DFT results

Calculations on ordered Mg<sub>0.5</sub>Cd<sub>0.5</sub>S (11-20) (space group P3m1) (8.2-Å-thick slab) with DFT-r2SCAN yield a CBM depth below vacuum of 3.7 eV.
Calculations on a 2D form of BiSb<sub>3</sub>S<sub>3</sub>Te<sub>3</sub> with DFT-HSE06 (remark: doubtful) yield a CBM depth below vacuum of 4.6 eV.